{"formula": "fluorine-terminated m-HfO2(001) with a bridging F density of 7.6 nm⁻²", "case": "C atom (in C5HF6O2; bonded to O and 2 C; one of 2 alike) of reacted hexafluoroacetylacetone (enol) (split into C5HF6O2 (on Hf) and H (on O)), adsorbed at a surface density of 0.95 × 10¹⁴ per cm²", "xc": "r2SCAN on r2SCAN+rVV10 geometries", "remark": "one of several forms of this termination; the surface is metastable, as it has a lower form; other products may be lower", "atoms-in-molecules (AIM) charge on C in the ground state [e]": 0.82, "spread of the C 1s initial-state shifts across like atoms (highest minus lowest) [eV]": 0.30}
{"formula": "hydroxylated α-Al2O3(0001) termination with 15.3 μ-OH/nm²", "case": "C atom (in a molecule with no bond to the surface; bonded to 2 H and 2 C; one of 4 alike) of intact adsorbed HexSH, adsorbed at a surface density of 0.73 × 10¹⁴ per cm²", "xc": "r2SCAN on r2SCAN+rVV10 geometries", "atoms-in-molecules (AIM) charge on C in the ground state [e]": 0.06, "Bader charge on C in the core-hole state, including the charge of the hole [e]": -1.06, "ΔN_Bader of the adsorbate (core-hole state minus ground state, overestimates charge transfer)": 0.06, "spread of the C 1s initial-state shifts across like atoms (highest minus lowest) [eV]": 0.16}